reaction CHCH<sub>2</sub>OH* + O* → CCH<sub>2</sub>OH* + OH* on the Ru(0001) surface; rev-vdW-DF2; C-H bond length in the transition state (breaking bond) 1.44 angstrom; length of the forming H-O bond in the transition state 1.29 angstrom; ν‡ (magnitude of the imaginary frequency, fixed slab) 1515 1/cm; Bader charge on the adsorbate in the transition state (net) -1.12 e; ZPE correction to the forward barrier -0.13 eV
reaction of adsorbed cyclo[CCCH<sub>2</sub>CH<sub>2</sub>CCCH<sub>2</sub>CH] with adsorbed O to adsorbed cyclo[CCCH<sub>2</sub>CHCCCHCH<sub>2</sub>] and OH on Ir(211); rev-vdW-DF2; C-H bond length in the transition state (breaking bond) 1.54 angstrom; length of the forming H-O bond in the transition state 1.20 angstrom; ν‡ (magnitude of the imaginary frequency, fixed slab) 1534 1/cm; Bader charge on the adsorbate in the transition state (net) -1.24 e; ZPE correction to the forward barrier -0.18 eV